Simulation summary

| compound | symmetry | system | method | IP [eV] |
|---|---|---|---|---|
| magnesium copper selenide (MgCu₂Se₂) | R3̄m | (101̄1) face, slab thickness = 10.0 Å | HSE06 | 5.48 |
| ordered Mg₀.₅Hg₀.₅S(112̄0) surface | R3̄m | slab thickness = 5.9 Å | r2SCAN | 5.74 |
| Cd₂Hg₂STe₃(010) surface | Cm | slab thickness = 9.0 Å | PBEsol | 5.24 |
| barium calcium cadmium arsenide (BaCaCdAs₂) | Cmc2₁ | (110) face, slab thickness = 8.6 Å | r2SCAN+D3(BJ)-ATM | 3.13 |